First-principles data

PBEsol ΔSCF on r2SCAN+rVV10 geometries gives a surface Zn atom (bonded to 3 O, and to Cl of the adsorbate; 1.1 Å below the adsorbate-free surface's top heavy atom; one of 3 alike) beside reacted SiMe3Cl (split into C3H9FSi (with F from the slab, with no bond to the surface) and Cl (on Zn)) on fluorinated wurtzite ZnO(0001), with 5.6 bridging F per nm² (coverage 0.92 × 10¹⁴ cm⁻²) (remark: its lab check passed, but had no case like this; the slab has an unscreened polarization field; the slab's own field lowers the top's lines by roughly 0.2 eV against the substrate's; its calibration, in a metal, may not carry over; other products may be lower) a core-level Zn 2p3/2 binding energy (from the vacuum level of the adsorbate-free surface, calibrated to one measured line) of 1027.16 eV. DD-r2SCAN gives the (v_Ge + v_Ge) complex in zinc-blende SiGe (alloy with ordered site occupancy, spin-only moment 1 μ_B at charge state -1, 0 μ_B at charge state -2) (remark: the same atoms are lower as another defect; from an extrapolated curve; such barriers missed their lab check, and real ones can be far lower) a classical capture barrier from the configuration-coordinate curves (electron capture at charge -1) of 0.04 eV.